When antimony(III) sulfide (Sb₂S₃) (space group Pnma) is calculated with PBE0, the calculated smallest direct gap is 2.468 eV. In experiments on it, the smallest direct gap is 1.72 eV (single crystal, optical absorption).
When GeHf₂O₆ (space group C222) (ε_biax = +1.5% in the (100) plane, all other strains zero) is calculated with DFT (PBEsol), the energy relative to the unstrained cell is 5.278 meV/atom and the mean in-plane stress, positive in tension is 2.531 GPa.